HfZrFe4 (space group P-3m1)
functional: PBEsol
bulk modulus: 169 GPa

Cs2MnBr4 (space group I4/mmm)
functional: PBEsol
remark: not the ground state
bulk modulus: 18 GPa

rhombohedral CoNi3Cu4 (space group #160)
functional: MACE-MPA-0 (machine-learned potential)
bulk modulus: 165 GPa

monoclinic KInAs (space group #12), at the lattice parameters of RbInAs
functional: MACE-MPA-0 (machine-learned potential)
bulk modulus: 18 GPa

Mg2SbAs3 (space group Cmc21)
functional: r2SCAN
bulk modulus: 50 GPa

monoclinic ordered Sr1.5Ca1.5Pb5 (space group #5)
functional: PET-OMat-S (machine-learned potential)
bulk modulus: 28 GPa

orthorhombic TaPt3 (space group #59), at the lattice parameters of TaAu3
functional: PBEsol
bulk modulus: 167 GPa

triclinic C4H20B4F2N2O6 (space group #2), at p = 3 GPa
functional: MACE-MPA-0+D3(BJ) (machine-learned potential)
bulk modulus: 20 GPa